Simulation summary

According to HSEsol, a neutral Co<sub>Ga</sub> center in GaCo<sub>2</sub>Y<sub>2</sub> (P4/mbm) (30-atom cell) (remark: doubtful: the cells may be in different spin or electronic states, so their differences needn't come from the stated change) has a density of electronic states g(E) within roughly 0.4 eV on either side of the Fermi level of 0.487 states/eV per atom, a spin polarization near E<sub>F</sub> of -12.95 %, a total magnetization of the cell of 16.63 Bohr magnetons and a largest atomic spin magnetic moment of 2.254 Bohr magnetons.

At the SevenNet-l3i5 (machine-learned potential) level, the (1 1 0) face of Al<sub>5</sub>Ni<sub>2</sub>CoRu<sub>2</sub> (P4/mmm) (8.3 Å film) shows a surface energy γ of 1.88 J/m^2.

At the PBEsol level, the (110) surface of PrCrO4 (I41/amd) (10.2 Å film) shows a density of electronic states g(E) within roughly 0.2 eV on either side of the Fermi level of 1.235 states/eV per atom, a spin polarization near E<sub>F</sub> of 99.99 % and a largest atomic spin magnetic moment of 1.824 Bohr magnetons.

According to SCAN+rVV10, the (0 0 1) face of MoUC<sub>2</sub> (Pnma) (11.0 Å film) has a density of electronic states g(E) within roughly 0.2 eV on either side of the Fermi level of 1.106 states/eV per atom.

At the PBEsol level, Cu<sub>3</sub>Ag<sub>2</sub>Co<sub>2</sub> (Cm) shows a density of electronic states g(E) within roughly 0.4 eV on either side of the Fermi level of 0.730 states/eV per atom, a spin polarization near E<sub>F</sub> of -56.71 % and a largest atomic spin magnetic moment of 1.649 Bohr magnetons.

At the WC level, a neutral V<sub>P</sub> center (site 1 of 6) in Al<sub>5</sub>In<sub>3</sub>P<sub>6</sub>Sb<sub>2</sub> (Cm) (48-atom cell, from the pure elements) (remark: doubtful: it includes the strain energy of another functional's geometry) shows an E<sub>form</sub> of 3.87 eV.

At the HSE12s level, the (11-20) face of ZrSrPI (R3m) (4.0 Å film) shows a calculated smallest valence-to-conduction band gap at the same k-point of 0.283 eV.

According to PBEsol, the (0 0 1) face of ErNaCl<sub>4</sub> (P2/c) (6.8 Å film) has a net magnetic moment μ of 0.50 Bohr magnetons per atom.

According to LDA, the (001) surface of Ti3MoPt (Cmcm) (8.8 Å film) (remark: doubtful: it includes the strain energy of another functional's geometry) has a surface energy γ of 2.57 J/m^2.

According to r2SCAN, Sc2Se3 (P21/m) has a calculated band gap E<sub>g</sub> of 1.32 eV. In the lab, Sc2Se3 (Fddd) shows a band gap of 2.13 eV.

According to GW (G0W0 from r²SCAN), the (1 0 0) face of Ag<sub>3</sub>CsSe<sub>2</sub> (C2/m) (7.6 Å film) has a calculated band gap E<sub>g</sub> of 1.69 eV.

According to PBEsol, a neutral V<sub>Rh</sub> center in a sheet of GaRhSe<sub>3</sub> (20-atom cell, from the pure elements) (remark: doubtful: the cell, or its vacuum, may be too small for this result) has an E<sub>form</sub> of 2.16 eV.

According to PET-OMAD-S (machine-learned potential), Y<sub>4</sub>Mg<sub>5</sub>Ca (P4/mmm) has a bulk elastic modulus of 37 GPa.

At the DD-r²SCANH level, La<sub>2</sub>SrO<sub>4</sub> (Cmcm) shows a calculated widest band gap in the vicinity of the Fermi level of 4.915 eV and a calculated gap between the highest occupied and lowest unoccupied levels of 4.915 eV.

At the PBEsol level, the (10-10) surface of Mg2Rh (P-62m) (6.5 Å film) shows an electron work function of 4.06 eV.

According to r2SCAN, the (11-20) surface of CrIr2Pd (R-3m) (8.0 Å film) has an avg. NN distance r<sub>NN</sub> of 2.478 angstrom, a height difference between the highest and lowest nuclei in the film of 6.933 angstrom and a minimum interatomic distance of 2.217 angstrom.

At the r²SCAN+rVV10 level, a neutral Ca-on-Ir antisite in CaMg4Ir (Pmma) (24-atom cell) shows a density of electronic states g(E) within roughly 0.4 eV on either side of the Fermi level of 0.538 states/eV per atom.

According to r²SCAN+D3(BJ), a Sc<sub>Zr</sub> center (site 2 of 2) in Zr<sub>3</sub>Hf<sub>4</sub>N<sub>8</sub> (C2/m) (1 in 6) has a density of electronic states g(E) within roughly 0.4 eV on either side of the Fermi level of 0.191 states/eV per atom.

According to HSE06, a thin (001)-oriented layer of InLiF<sub>3</sub> (about 13 Å thick (on the ordered crystal's own axes), with Tl for the outermost In) (remark: doubtful: this k-mesh is coarse for a metal) has an electron work function of 6.35 eV.

According to optB86b-vdW, the (1 1 0) face of Cd<sub>2</sub>SSe (I4<sub>1</sub>/amd) (7.8 Å film) has an electron affinity χ of 5.14 eV.

At the r2SCAN level, the (1 1 0) face of AgRuZrSc (P4mm) (9.0 Å film) shows an electron work function of 3.91 eV.

According to PBEsol, the (1 1 0) face of CdCu<sub>2</sub>SiS<sub>2</sub>Te<sub>2</sub> (Fmm2) (8.6 Å film) has a calculated smallest valence-to-conduction band gap at the same k-point of 0.486 eV.

According to HSE06, a neutral As-on-Se antisite (next to 3 As and 3 Bi) in a sheet of BiAsSe3 (45-atom cell, from the pure elements) (remark: doubtful: it includes the strain energy of another functional's geometry) has an E<sub>form</sub> of 1.27 eV.

At the LDA level, V (Pm-3n) shows a density of electronic states g(E) within roughly 0.4 eV on either side of the Fermi level of 1.456 states/eV per atom.